1. Si5C7 [Cm], -0.5% biaxial strain in the (010) plane: r2SCAN near-Fermi-level density of states (DOS, window half-width ≈ 0.4 eV) 0.084 states/eV per atom, energy difference ΔE with respect to the unstrained lattice 0.721 meV/atom, avg. in-plane stress (+ = tension) -2.257 GPa
2. PdPtSi2 [Pmc2_1]: PBE near-Fermi-level density of states (DOS, window half-width ≈ 0.2 eV) 0.255 states/eV per atom
3. alpha-titanium [P6_3/mmc]: rev-vdW-DF2 (remark: without LO-TO splitting) top zone-centre optical mode 183 cm-1
4. Co3In2Te2 [R-3m], collinear AFM, moments changing sign from one (0001) plane to the next: PBEsol near-Fermi-level density of states (DOS, window half-width ≈ 0.4 eV) 0.972 states/eV per atom, maximum atom-resolved spin moment 0.424 Bohr magnetons, energy difference ΔE relative to the calculation started from ferromagnetic (FM) order 3.52 meV per Co atom
5. In4N3P [P-43m]: PET-OMAD-S (machine-learned potential) G_H 39.02 GPa, Young's modulus (Voigt–Reuss–Hill average) 104.4 GPa, elastic stiffness c11 141.9 GPa, elastic stiffness c12 90.11 GPa, elastic stiffness c44 51.35 GPa, polycrystalline Poisson's ratio ν (Hill average) 0.338
6. Zn4Te3S [Cm], +2% uniaxial strain along [010]: PBEsol unit-cell edge length a 15.37 Å, b 4.251 Å, unit cell dimension c 7.137 Å, density ρ 5.431 g/cm³, mean nearest-neighbour distance 2.484 Å, shortest bond length from S to its first coordination sphere 2.364 Å
7. ordered InP0.5Sb0.5 [P4/mmm]: PBEsol near-Fermi-level density of states (DOS, window half-width ≈ 0.2 eV) 0.572 states/eV per atom, Fermi-surface average of v_F 7.542 10⁵ m/s
8. ordered Mg0.75Zn0.25Te [Cmmm], -1.5% strain applied along the [001] axis: HSE06@PBE computed direct gap E_g,dir 0.815 eV